First-principles data

[PBEsol] NiCuSi [F-43m], (110) slab, 7.6 Å film: surface energy per unit area = 1.62 J/m2